{"compound": "ZrNbWPd", "space_group": "Immm", "method": "r2SCAN meta-GGA", "maximum first-shell bond length around palladium [Å]": 3.411}
{"compound": "PdSeO3", "space_group": "P21/m", "system": "-2.4% biaxial strain in the (001) plane", "method": "r²SCAN+rVV10", "maximum first-shell bond length around palladium [Å]": 2.023}
{"compound": "orthorhombic Ti₃WPd₂", "space_group": "Cmmm", "system": "pressure: 3 GPa", "method": "r2SCAN meta-GGA", "maximum first-shell bond length around palladium [Å]": 3.201, "relative change in volume ΔV/V0 [%]": -1.621}
{"compound": "orthorhombic Pd₂B", "space_group": "Pnnm", "system": "(100) plane strained biaxially by -1.2%", "method": "r2SCAN meta-GGA", "maximum first-shell bond length around palladium [Å]": 2.135, "strain perpendicular to the (100) plane [%]": 1.752}